* 4H-carborundum, complex formed by Mg on the Si site and As on the Si site, 4H polytype, charge 0, spin 1/2, on the quasi-cubic site of Si and the quasi-cubic site of Si, about C1 symmetry, nucleus: Si with 4 C at 1.87 to 1.89 Å, 1.87 Å from the atom with the most spin: HSE (remark: the isotropic part lacks core polarization) smallest-magnitude principal value of the ²⁹Si hyperfine tensor 27.6 MHz, median-magnitude eigenvalue of A(²⁹Si) 28.5 MHz, largest-magnitude principal value of the ²⁹Si hyperfine tensor 29.5 MHz